[r2SCAN+U] Na2MnTeO6 [R3] (remark: the magnetic order is undecided): net magnetic moment μ = 0.30 μB/atom
[HSE06] zinc hexafluorostannate (ZnSnF₆) [R3̄, no. 148]: net magnetic moment μ = 0.00 μB/atom
[r²SCAN] AlN [R-3]: net magnetic moment μ = 0.00 μB/atom
[r²SCAN] L12 Pt3Sn [Pm-3m]: net magnetic moment μ = 0.00 μB/atom
[r²SCAN] double perovskite Cs₂NaBiBr₆: net magnetic moment μ = 0.00 μB/atom
[r²SCAN] ordered Mg₀.₇₅Zn₀.₂₅Pt [P4/mmm, no. 123]: net magnetic moment μ = 0.00 μB/atom
[HSE06+D3] TlCuI₂ [I4/mcm, no. 140]: net magnetic moment μ = 0.00 μB/atom
[r²SCAN] TbThAl₄ [F4̄3m, no. 216] (remark: 4f moments left out): net magnetic moment μ = 0.00 μB/atom
[r²SCAN] Ba₂CuSi [Pmmn, no. 59]: net magnetic moment μ = 0.00 μB/atom
[r2SCAN+rVV10] Sr₃NiRh [R3m, no. 160]: net magnetic moment μ = 0.00 μB/atom
[r²SCAN] ZrIrAl₅ [P4/mmm, no. 123]: net magnetic moment μ = 0.00 μB/atom
[r²SCAN] scandium oxide (Sc₂O₃) [R3̄c, no. 167]: net magnetic moment μ = 0.00 μB/atom
[HSE06+D3] HgSeSO₇ [Pc, no. 7]: net magnetic moment μ = 0.00 μB/atom
[r²SCAN] Rh6PbGe4 [P-6m2]: net magnetic moment μ = 0.00 μB/atom
[r²SCAN] AcWN3 [R3c]: net magnetic moment μ = 0.00 μB/atom
[r2SCAN+rVV10] LaRhSb [Pnma, no. 62]: net magnetic moment μ = 0.00 μB/atom
[r2SCAN+rVV10] potassium hexachlorostannate (K₂SnCl₆) [R3̄, no. 148]: net magnetic moment μ = 0.00 μB/atom
[r2SCAN+rVV10] inverse perovskite strontium lithium hydride: net magnetic moment μ = 0.00 μB/atom
[PBE] CaLaTa2N4 [P2/m]: net magnetic moment μ = 0.00 μB/atom
[r²SCAN] Ca₃AlN₃ [Pnma, no. 62]: net magnetic moment μ = 0.00 μB/atom
[r²SCAN] Ra2Pd2AuTl [Cm]: net magnetic moment μ = 0.00 μB/atom
[r2SCAN+rVV10] Mg14ZnO15 [I4/m]: net magnetic moment μ = 0.00 μB/atom
[r²SCAN] Tb₂PtAl₆Si₄ [R3̄m, no. 166] (remark: 4f moments left out): net magnetic moment μ = 0.00 μB/atom
[r2SCAN+rVV10] CaMo2N3 [R3m]: net magnetic moment μ = 0.00 μB/atom